DFT results

formula; system; functional; total spin moment per cell [μB]; maximum site-projected spin moment [μB]
MgSb2F8; neutral missing Sb atom in a sheet, 33 atoms per supercell; r²SCAN+D3(BJ)-ATM; 1; 0.495